## bismuth copper selenide (BiCu₃Se₄) in Pmn2₁, #31
DFT-r2SCAN results
Cu–Se nearest-neighbor distance: 2.37 Å
Bi–Se nearest-neighbor distance: 2.76 Å